Computed values

According to r2SCAN, tetragonal Ho$_2$Cu$_2$O$_2$SeS (P4mm, #99) has an electron density of states mass of 0.33 m_e, an effective density of conduction states at 300 K of 4.7e+18 per cm³, a distance to the next conduction band of 0.60 eV, a hole mass of 0.95 m_e, a hole density of states mass of 2.7 m_e and an effective density of valence states at 300 K of 1.1e+20 per cm³.
According to r2SCAN+rVV10, RbPmSe2 (R-3m) has an electron density of states mass of 1.3 m_e, an effective density of conduction states at 300 K of 3.8e+19 per cm³, a distance to the next conduction band of 2.30 eV, a hole mass of 0.73 m_e, a hole density of states mass of 1.4 m_e and an effective density of valence states at 300 K of 4.4e+19 per cm³.